PBEsol predicts that FeCo9Pt2 in P3m1 has a magnetic moment of 1.51 μB per atom.
PBEsol gives Ni<sub>7</sub>Nb in No. 225 a magnetic moment of 0.10 μB per atom.
PBEsol gives CuRh in No. 221 a magnetic moment of 0.44 μB per atom.
HISS predicts that Cd<sub>5</sub>TiSc<sub>4</sub> in No. 123 (-1% (110) biaxial strain) has a magnetic moment of 0.14 μB per atom.
As measured, unstrained DyAgCu4 (AuBe5 type, F-43m) has a saturation moment per atom of 1.47 μB (polycrystal, 4.2 K, extrapolated to infinite field, Faraday magnetization). LDA+U predicts that DyAgCu₄ in F4̄3m (at the lattice parameters of UAgCu₄) (remark: doubtful: the run may have ended in a false, metastable or unconverged electronic or spin state) has a magnetic moment of 0.76 μB per atom.
LDA predicts that InNiRhMn in No. 47 has a magnetic moment of 1.12 μB per atom.
PBEsol gives WCuPb₂O₆ in Fm-3m a magnetic moment of 0.10 μB per atom.
r2SCAN+SOC gives V2CrB6 in P6/mmm a magnetic moment of 0.15 μB per atom.
LDA predicts that trimanganese silicide (Mn<sub>3</sub>Si) in No. 221 (lattice fixed to that of Mn<sub>3</sub>Ge) has a magnetic moment of 1.15 μB per atom.
r²SCAN predicts that ScTaCo4Ga2 in P-6m2 has a magnetic moment of 0.49 μB per atom.
PBEsol+SOC gives PdUSb in No. 194 a magnetic moment of 0.70 μB per atom.
PBEsol predicts that Fe4CoNi15 in P4/mmm (at 6 GPa) has a magnetic moment of 1.12 μB per atom.